Computed values

Within DFT (LDA), MnZn3 in P-6m2 (remark: not the ground state; doubtful) is found to have an energy per atom referenced to the P63/mmc structure of 64.18 meV atom⁻¹. Within DFT-r2SCAN, 3C-CSi in #216 is found to have a calculated bandgap of 1.7 eV. When it is measured, the band gap is 2.2 eV (3C, 298 K). Within DFT-r2SCAN, ordered In0.5Ga0.5Se in #123 is found to have a frequency of the lowest Γ-point optical mode (negative values denote imaginary frequencies) of 53.46 cm-1. Within PET-MAD-S 1.6 (machine-learned potential), zinc-blende AlSb (under biaxial strain of +2% in the (001) plane) is found to have an energy difference ΔE with respect to the unstrained lattice of 5.284 meV atom⁻¹ and an average in-plane stress (tensile positive) of 1.422 GPa. Nb2O5 in #59 (under biaxial strain of +0.75% in the (010) plane) was studied in DFT-r2SCAN, where its electron band mass equals 0.71 m_e. In the lab, Nb2O5 (α) shows an electron mass of 4 m_e (oxygen-deficient, n-type, Seebeck effect). Within HSE06+D3(BJ)-ATM, InN6Sc4Y in #6 is found to have a calculated lowest direct bandgap of 1.560 eV. Within DFT-r2SCAN, ordered SrZr0.5Ti0.5O3 in #25 is found to have an atomic volume of 13 A^3/atom. cubic CaO3Zr in #221 was studied in SevenNet-0 (machine-learned potential), where its E_form equals -3.1 eV per atom. Measurements on CaO3Zr (Pnma) find a formation enthalpy of -1765.2 kJ/mol (298 K).